When Ga–As bond cleavage in Ga(OH)₂(H₂O)-AsH₂ (a cluster model of GaAs) by HBr in aqueous solution (extra explicit H2O: 3, etchant: 1 mol/L, preassociated, pathway: metal binds incoming ligand first) is calculated with ωB97M-V/C-PCM//B3LYP-D4 (remark: this method missed its lab check; the change with temperature is unreliable; the metal has fewer neighbors than in many solids, so may react far more easily than its film; the metal may hold too few waters; ωB97M-V's barriers on metals are below measured ones), the common logarithm of the transition-state theory (TST) rate per bond per second with 1 molar pre-associated etchant at 80 °C is -0.7.